rhombohedral Nb5C4N in R-3m by PET-OMat-S (machine-learned potential) => elastic constant C44 166.9 GPa, polycrystalline Poisson's ratio ν (Hill average) 0.277, longitudinal acoustic velocity (polycrystalline average) 7.868 km/s, polycrystalline shear wave velocity 4.372 km/s, θD from the mean sound velocity 644.4 K